First-principles data

Within HSE06 hybrid DFT, SbAs3Se6 in P21/m is found to have a computed smallest direct gap of 1.08 eV.
Within r2SCAN meta-GGA, monoclinic LiSe₂Si in #10 is found to have a computed VBM–CBM gap of 1.52 eV.
Ca2PdAu in Amm2 was studied in r2SCAN meta-GGA, where its computed VBM–CBM gap equals 0.00 eV.
The (001) facet of tetragonal AgBHg₂S₄ in #121 was studied in r2SCAN meta-GGA (remark: may be polar), where its surface formation energy equals 1.26 J/m².